First-principles data

PET-MAD-S 1.6 (machine-learned potential) gives PbMg3Se2Te2 in R3m a volume of 26 Å³ per atom.
AM05 gives trigonal C2ClSc3 in P-3m1 a calculated smallest direct gap of 0.394 eV.
DFT-PBE gives a 2D sheet of CaI2 (calcium diiodide) an ionization potential of 6.6 eV.
r2SCAN+D3(BJ)-ATM predicts that Pt3S2Se4 in P3m1 (+0.5% biaxial strain in the (0001) plane) (remark: doubtful: it relaxed to a cell whose proportions differ from the given one's by over 8%) has an energy relative to the unstrained cell of 0.588 meV/atom and a mean in-plane stress, positive in tension of 0.892 GPa.